Computed values

formula & case & theory & remark & ΔE$_r$ for forming the adsorbed products from the non-interacting reactants [eV] \\
\hline
clean Ru(0001) & reaction RuCp2 → C10H9Ru* + H* (by C-H scission; RuCp2 = bis(cyclopentadienyl)ruthenium) at a full inhibitor layer of butylphosphonic acid (bound by BuPO3H2 → PC4H10O3* + ½ H2; 5.7 per nm²), less one molecule per cell,, surface cell area 1.57 nm² & rev-vdW-DF2//r2SCAN+rVV10 & not checked against measurements; the reference layer relaxed to a lower form & 1.39 \\
clean Mo(110) & reaction BuSH → C4H9S* + H* (BuSH = butanethiol), surface cell area 1.12 nm² & optB88-vdW//r2SCAN+rVV10 & not checked against measurements & -3.40 \\